First-principles data

Q: What does HSE06 hybrid DFT give for the (110) surface of FeCr2Se4 in C2/m (17.0 Å film) (remark: doubtful: the run may have ended in a false, metastable or unconverged electronic or spin state)?
A: The density of states within about 0.2 eV of the Fermi level is 0.113 states/eV per atom, the spin polarisation near the Fermi level is 81.94 % and the largest spin moment on one atom is 3.224 μB.

Q: What does GGA-PBEsol give for a Cu-for-Ge substitution (site 2 of 2) in Co2GeSi in R3 (1 in 8) (remark: doubtful: the moment doesn't fit the electron count, so bands are partly filled on this k-mesh)?
A: The net spin moment of the cell is 1.983 μB and the largest spin moment on one atom is 0.346 μB.